crystal & symmetry & method & remark & enthalpy of mixing ΔH$_{mix}$ from the Imm2 end members In$_4$GaSb$_5$ and In$_4$GaAs$_5$ [meV per atom] \\
\hline
ordered In$_{0.8}$Ga$_{0.2}$Sb$_{0.6}$As$_{0.4}$ & Cm, No. 8 & r2SCAN+D3(BJ) & doubtful: it includes the strain energy of another functional's geometry & 11.35 \\